According to r2SCAN+rVV10 shifted to the HSE06 gap, K₃Tb₂ScS₆ (C2/m, No. 12) has a RI (λ = 589 nm, ⊥ ab plane) of 2.21, a b-axis refractive index at 589 nm of 2.36 and a real part of the refractive index for E ∥ a at 589 nm of 2.36.
At the DFT (r2SCAN) level, Li₃Tb₂TmSe₆ (C2/m, No. 12) shows an electron effective mass for density of states calculations of 1.2 m0, an effective conduction band density of states (300 K) of 3.1e+19 cm^-3, an energy distance from the lowest conduction band to the next of 0.56 eV, a hole eff. mass of 0.77 m0, a valence band DOS mass of 2.2 m0 and an effective density of states at the valence band edge at 300 K of 7.9e+19 cm^-3.
According to DFT (r2SCAN), SmRh₃ (P6₃/mmc, No. 194) has an optical absorption per unit volume of a small spherical particle in water between 400 and 700 nm of 12 μm²/μm³ and an optical absorption per unit volume of a small spherical particle in water between 700 and 1350 nm of 3.3 μm²/μm³.
At the DFT (r2SCAN) level, CdHfGeO5 (C2/c) shows a per-atom electron population of the occupied Cd(4d) states of 10, a centre of gravity of the occupied Cd 4d states with respect to the top of the valence band of -6.28 eV, a per-atom electron population of the occupied Hf(5d) states of 1.7, a centre of gravity of the occupied Hf 5d states with respect to the top of the valence band of -2.94 eV, a per-atom electron population of the occupied Ge(4s) states of 0.5 and a centre of gravity of the occupied Ge 4s states with respect to the top of the valence band of -6.72 eV.
At the DFT (r2SCAN) level, Sr₂Zn₆Sn₃ (P6̄2m, No. 189) shows a shortest Zn–Zn distance of 2.49 angstrom, a shortest Zn–Sn bond length of 2.69 angstrom and a shortest Sr–Sn bond length of 3.42 angstrom.
According to r2SCAN+rVV10, ZrSnTe4 (Cmc21) has an average electron effective mass of 0.45 m0.
At the r2SCAN+rVV10 level, ZrBr₄ (P2/c, No. 13) shows an average electron effective mass of 3.80 m0.
At the r2SCAN+U level, TlFeF3 (Cmmm) shows a mean atoms-in-molecules (AIM) charge on Tl of 0.88 e, a mean atoms-in-molecules (AIM) charge on Fe of 1.60 e and a mean atoms-in-molecules (AIM) charge on F of -0.83 e.
At the DFT (r2SCAN) level, Rb₂(H₃PO₄)(SeO₄) (Pc, No. 7) shows an elastic stiffness constant C46 of -0.8 GPa.
According to r2SCAN+U, K₂LaPuO₆ (Fm3̄m, No. 225) has a shortest Pu–O bond length of 2.00 angstrom, a shortest La–O bond length of 2.37 angstrom and a shortest K–O bond length of 3.10 angstrom.
According to DFT (r2SCAN), Fr₂AgCmF₆ (Fm3̄m, No. 225) has a magnetic moment per Cm site of 6.34 μB.
At the DFT (r2SCAN) level, Sr2Pd6AlP (R-3m) shows a Sr 4d partial density of states at the Fermi level per eV per Sr atom of 0.048, a Pd 4d partial density of states at the Fermi level per eV per Pd atom of 0.063, an Al 3p partial density of states at the Fermi level per eV per Al atom of 0.031 and a P 3p partial density of states at the Fermi level per eV per P atom of 0.092.